At the r²SCAN on HSE06 geometries level, a Ge–Si defect pair (Ge$_{\mathrm{Si}}$–Si$_{\mathrm{i}}$) in diamond cubic Si in Fd$\bar{3}$m (charge +1, spin 1/2, about Cs symmetry, nucleus: Si with 5 Si at 2.35 to 2.47 Å, 2.41 Å from the atom with the most spin, mean of 2 alike) (remark: this charge is never the stable one) shows a net spin on the atom (in its Voronoi cell) of 0.043 electrons.